Simulation summary

Mg<sub>2</sub>HgZnS<sub>4</sub> in I-42m, No. 121
functional: r2SCAN
ρ<sub>calc</sub>: 4.08 g/cm^3
energy relative to competing phases: 28 meV per atom
atomization energy per atom: 3.25 eV/atom

LiThCu<sub>4</sub> in Cmmm, No. 65, (1 1 0)-oriented surface
functional: r2SCAN
remark: on the ThCu side of (110), C next to Th, H to Cu, Li and Th
DFT-r2SCAN energy of side-by-side CH<sub>4</sub> dissociation products: -0.74 eV

RbHf<sub>2</sub>Ta<sub>5</sub>Bi in P4/nmm, No. 129, nonmagnetic calculation
functional: r2SCAN+rVV10
volume per atom: 23.9 A^3/atom

SrPb<sub>2</sub>Hf<sub>2</sub>S<sub>7</sub> in Cmc2<sub>1</sub>, No. 36
functional: r2SCANh
volume per atom: 24.8 A^3/atom

ZnSnSbAs in Cc
functional: r2SCAN+rVV10
ρ<sub>calc</sub>: 5.67 g/cm^3
energy relative to competing phases: 12 meV per atom
atomization energy per atom: 2.91 eV/atom

LiCu<sub>3</sub>ZnSi<sub>2</sub>S<sub>7</sub> in Cc, No. 9, (0 1 0)-oriented surface
functional: r2SCAN
VBM depth below vacuum: 4.33 eV

Sr<sub>4</sub>SiTeSe in Cc, No. 9
functional: r2SCAN+rVV10
ρ<sub>calc</sub>: 4.32 g/cm^3
energy relative to competing phases: 64 meV per atom
atomization energy per atom: 3.95 eV/atom

chalcopyrite lithium aluminum ditelluride, (2 1 1)-oriented surface
functional: r2SCAN+rVV10
surface energy: 0.58 J m-2